revTPSS predicts that Rb2KTlBr4 (P2/m) (remark: doubtful: it includes the strain energy of another functional's geometry) has an energy of formation of -1.62 eV/atom.
DFT (PBEsol) predicts that ordered GaP0.6As0.2Sb0.2 (R3m, No. 160) has an energy of formation of -0.28 eV/atom.
BLYP gives TiNiAg (I4mm, No. 107) (remark: doubtful: it includes the strain energy of another functional's geometry) an energy of formation of -0.15 eV/atom.
r2SCAN+D3(BJ) gives ordered Cd0.25Hg0.25Zn0.5S (I-42m, No. 121) an energy of formation of -0.78 eV/atom.
r2SCAN meta-GGA predicts that PtGe4S2Se3 (R3m, No. 160) has an energy of formation of -0.08 eV/atom.
PET-OMAD-S (machine-learned potential) predicts that ZnCd3Te3Se (R3m) has an energy of formation of -0.42 eV/atom.
PET-OMAD-S (machine-learned potential) predicts that Tl3NbS4 (I-43m, No. 217) has an energy of formation of -0.62 eV/atom.
In experiments on Cu3N (D0_9, Pm-3m), the formation enthalpy is 0.193 eV/atom (298.15 K). DFT-LDA gives Cu3N (P6322, No. 182) an energy of formation of 0.28 eV/atom.
DFT (PBEsol) gives LaCuOS (P4/nmm, No. 129) an energy of formation of -2.14 eV/atom.
SCAN gives In2B3P5 (Imm2) (remark: doubtful: it includes the strain energy of another functional's geometry) an energy of formation of -0.12 eV/atom.
HSE06 hybrid DFT predicts that GaAl5SbAs5 (P3m1) has an energy of formation of -0.51 eV/atom.
PET-OMAD-S (machine-learned potential) predicts that ordered LiMg0.5Hg0.5As (P-4m2, No. 115) has an energy of formation of -0.53 eV/atom.
r2SCAN meta-GGA predicts that LuWN3 (P21/m, No. 11) has an energy of formation of -1.17 eV/atom.
AM05 gives MgScPtRh (F-43m, No. 216) (remark: doubtful: it includes the strain energy of another functional's geometry) an energy of formation of -0.91 eV/atom.
r2SCAN meta-GGA predicts that TiSiC2 (R3m, No. 160) has an energy of formation of -0.23 eV/atom.
OFR2 predicts that Y2SnN2 (I4/mmm, No. 139) (remark: doubtful: it includes the strain energy of another functional's geometry) has an energy of formation of -1.40 eV/atom.